orthorhombic dicalcium silicide; r2SCAN+rVV10; net magnetization: 0.00 μ_B/atom
trigonal magnesium fluosilicate (P312, trigonal); G0W0@r2SCAN; lowest direct E_g^QP (G0W0 from r2SCAN): 13.79 eV; minimum direct gap minus fundamental gap from G0W0 on top of r2SCAN: 0.18 eV
trigonal Mn2Ga2S5 (P-3m1, trigonal); DFT (PBE); cell volume per atom: 21.4 Å^3/atom
triclinic P4N3Cl11 (P1, triclinic); r2SCAN meta-GGA; calculated density: 1.83 g/cm3; energy above the convex hull of competing phases: 23 meV atom⁻¹; cohesive energy E_c: 3.06 eV per atom
monoclinic Na2NiFeO4 (P2/m, monoclinic); r2SCAN meta-GGA; net magnetization: 0.38 μ_B/atom
monoclinic Fr4Sn2S5 (Cm, monoclinic); HSE06 hybrid DFT; theoretical minimum direct energy gap: 3.11 eV
rhombohedral MgInGaTe4 (R3m, rhombohedral); r2SCAN meta-GGA; calculated density: 5.11 g/cm3; energy above the convex hull of competing phases: 28 meV atom⁻¹; cohesive energy E_c: 2.88 eV per atom
hexagonal K2ZrSiO5 (P6_3/mmc, hexagonal); G0W0 with the Bethe-Salpeter equation (from r2SCAN); theoretical optical band gap (G0W0-BSE): 5.09 eV; G0W0-BSE energy of the first direct exciton: 5.09 eV; theoretical electron–hole binding energy counted in the optical gap E_opt: 0.93 eV